Q: What does r2SCAN+D4 with independent particles and HSE06's gap, at 435 nm give for NbOBr2 (space group C2) (gap: HSE06, wavelength: 435, thickness: 500)?
A: The RI at 435 nm is 2.85 and the 435 nm birefringence is 1.125.